1. CdSiCS [P3m1]: MACE-MPA-0 (machine-learned potential) C11 44.74 GPa, C12 64.10 GPa, C13 58.23 GPa, C33 145.9 GPa, C44 7.48 GPa
2. IrRu2NiGe2 [#115]: SevenNet-l3i5 (machine-learned potential) C11 242.9 GPa, C12 249.8 GPa, C13 207.9 GPa, C33 373.4 GPa, C44 34.81 GPa
3. ZnSe2 [#205], fixed CdSe2 cell: PBEsol (remark: doubtful: a control may not isolate what it is meant to, or may not be quite as described) C11 14.25 GPa, C12 30.67 GPa, C44 28.87 GPa
4. BaHg2As2 [#139]: PET-OMAD-S (machine-learned potential) C11 59.28 GPa, C12 35.22 GPa, C13 44.24 GPa, C33 85.53 GPa, C44 -1.09 GPa
5. Pb3ZnSe4 [#166]: MACE-MPA-0 (machine-learned potential) C11 44.12 GPa, C12 61.60 GPa, C13 40.88 GPa, C33 78.43 GPa, C44 18.57 GPa
6. CuBiBr4 [#166]: PET-MAD-S 1.6 (machine-learned potential) C11 27.12 GPa, C12 24.99 GPa, C13 19.72 GPa, C33 27.41 GPa, C44 11.67 GPa
7. NiAgCuAl [#216]: EAM (force field) C11 88.91 GPa, C12 111.3 GPa, C44 45.18 GPa
8. Cu [#139]: SevenNet-0 (machine-learned potential) (remark: doubtful: the cell is unstable against strain in DFT) C11 124.0 GPa, C12 139.8 GPa, C13 139.2 GPa, C33 125.0 GPa, C44 74.50 GPa
9. Ta2Si3C5 [#156]: MACE-MPA-0 (machine-learned potential) C11 318.1 GPa, C12 122.7 GPa, C13 129.8 GPa, C33 363.2 GPa, C44 -68.97 GPa
10. PtGe [Pm-3m]: PET-OMat-S (machine-learned potential) C11 119.1 GPa, C12 131.6 GPa, C44 -11.53 GPa
11. MgMoO4 [#141]: MACE-MPA-0 (machine-learned potential) C11 119.0 GPa, C12 109.4 GPa, C13 60.79 GPa, C33 120.1 GPa, C44 -83.12 GPa
12. δ-ZrH2: PBE (remark: doubtful: the cell is unstable against strain in DFT) C11 90.13 GPa, C12 157.9 GPa, C44 -32.34 GPa
13. AgYS2 [#166]: PBE C11 121.6 GPa, C12 52.55 GPa, C13 44.76 GPa, C33 72.65 GPa, C44 -0.61 GPa
14. Sr3Nb2O8 [#166]: r2SCAN (remark: doubtful: the cell is unstable against strain in DFT) C11 107.3 GPa, C12 47.43 GPa, C13 72.49 GPa, C33 221.6 GPa, C44 -7.64 GPa
15. PbGeNAs [P3m1]: PET-OMat-S (machine-learned potential) C11 129.1 GPa, C12 70.81 GPa, C13 16.22 GPa, C33 101.4 GPa, C44 -9.12 GPa
16. W [#225]: PBEsol (remark: doubtful: the cell is unstable against strain in DFT) C11 80.33 GPa, C12 411.5 GPa, C44 -131.8 GPa
17. Al2NP [#156]: PBEsol C11 182.8 GPa, C13 67.37 GPa, C33 254.6 GPa, C44 48.74 GPa
18. Cu2AuAl [#225]: PBEsol (remark: doubtful: the cell is unstable against strain in DFT) C11 144.2 GPa, C12 162.1 GPa, C44 72.67 GPa
19. ZnSnO2 [#99]: rVV10 C11 92.12 GPa, C12 85.74 GPa, C13 12.38 GPa, C33 20.41 GPa, C44 -3.74 GPa
20. AgCu5Al2 [#166]: EAM (force field) C11 170.7 GPa, C12 94.06 GPa, C13 71.18 GPa, C33 181.3 GPa, C44 15.32 GPa
21. Rh3Cu3Sn2 [R-3m]: SevenNet-l3i5 (machine-learned potential) C11 194.2 GPa, C12 151.8 GPa, C13 95.05 GPa, C33 220.4 GPa, C44 3.41 GPa
22. Al2Re [P-3m1]: SevenNet-l3i5 (machine-learned potential) C11 317.9 GPa, C12 251.1 GPa, C13 146.4 GPa, C33 472.5 GPa, C44 42.00 GPa
23. Sc2ZnGeO6 [#187]: rigid-ion Morse (force field) C11 178.4 GPa, C12 277.6 GPa, C13 108.0 GPa, C33 202.0 GPa, C44 71.73 GPa
24. LiCu3O2 [#166]: SevenNet-l3i5 (machine-learned potential) C11 88.08 GPa, C12 86.07 GPa, C13 74.75 GPa, C33 89.48 GPa, C44 7.29 GPa